Calculated properties

When GeLi₂O₄Pb in Pmn2₁, No. 31 is calculated with r²SCAN, the formation enthalpy is -1.89 eV/atom. When SrNi2Zn2 in I4/mmm is calculated with r²SCAN, the formation enthalpy is -0.12 eV/atom. When BaBr₈Ga₂U in P2/m, No. 10 is calculated with r2SCAN+U, the formation enthalpy is -1.44 eV/atom. When Ca₂LiScTe₄ in P2/m, No. 10 is calculated with r2SCAN+rVV10, the formation enthalpy is -1.60 eV/atom. When Ba₂Bi₄Zn₃ in Cmce, No. 64 is calculated with r2SCAN+rVV10, the formation enthalpy is -0.51 eV/atom. We ran r2SCAN+U+rVV10 on Br₅FePd in C2/c, No. 15 and found that its formation enthalpy is -0.43 eV/atom. When Ca₂Cl₇Cs₂Tl in I4/mmm, No. 139 is calculated with r2SCAN+rVV10, the formation enthalpy is -2.40 eV/atom. We ran r²SCAN on BaCuGeNi in R3m, No. 160 and found that its formation enthalpy is -0.30 eV/atom. We ran r2SCAN+rVV10 on Ag₂S₄ThTl₂ in C2/m, No. 12 and found that its formation enthalpy is -0.97 eV/atom. We ran r²SCAN on Au₄CuIn₂Sr in R3̄m, No. 166 and found that its formation enthalpy is -0.38 eV/atom. When Ge₂HfSb₂Ti in P4mm, No. 99 is calculated with r²SCAN, the formation enthalpy is -0.48 eV/atom. When Cl₇GaGe₃ in C2/m, No. 12 is calculated with r2SCAN+rVV10, the formation enthalpy is -0.81 eV/atom. We ran r²SCAN on Co₂Ga₂Sn in P3̄m1, No. 164 and found that its formation enthalpy is -0.03 eV/atom. When Gd3YO6 in Cmc21 is calculated with r²SCAN, the formation enthalpy is -3.68 eV/atom. We ran r²SCAN on Cu₄MgY₅ in P4/mmm, No. 123 and found that its formation enthalpy is -0.19 eV/atom. We ran r²SCAN on MnS₃V in P2₁/m, No. 11 and found that its formation enthalpy is -1.04 eV/atom.